Computed values

Hf2Zn2Ga (Cmmm), (100) surface, 10.5 Å film by PBEsol => density of electronic states g(E) within roughly 0.2 eV on either side of the Fermi level 0.815 states/eV per atom